Computed values

ordered P2S1.5Se1.5 [Cm, No. 8], -2.4% biaxial strain in the (001) plane; PBE+D3(BJ); a-axis length: 12.49 Å; b-axis length: 3.397 Å; c-axis lattice parameter: 9.023 Å; density: 3.967 g/cm3; average distance from each atom to its closest neighbor: 2.298 Å; shortest Se nearest-neighbour distance: 2.327 Å
ordered Mg0.25Cd0.75S0.5Te0.5 [P3m1, No. 156], on the lattice of MgZn3S2Te2; PBE; orientationally averaged effective hole mass (harmonic average): 0.255 m_0
MgCl2 [Pmma]; PBE+D3(BJ); VRH shear modulus G: 8.29 GPa; E_Hill: 21.98 GPa; energy relative to the R-3m phase: 145.8 meV/atom; VRH Poisson's ratio: 0.326
MgZnTe2 [R3m]; PBE; cell volume per atom: 32.9 Å³/atom
TaSe2, two-dimensional (2D) nanosheet, -1% uniaxial strain in its plane, at right angles to a shortest lattice vector; PBE; work function Φ: 5.40 eV
NiLa4O7 [C2/m, No. 12]; PBE+U; cell volume per atom: 15.5 Å³/atom
Zr2HfN3 [P2/m, No. 10]; PBE+rVV10L; calculated band gap Eg: 0.00 eV
ordered Hf0.5Zr0.5O2 [Pmmn, No. 59], +3% uniaxial strain along [010], other dimensions held; BLYP; energy difference ΔE with respect to the unstrained lattice: 9.557 meV/atom; uniaxial stress (+ tensile, − compressive): 8.761 GPa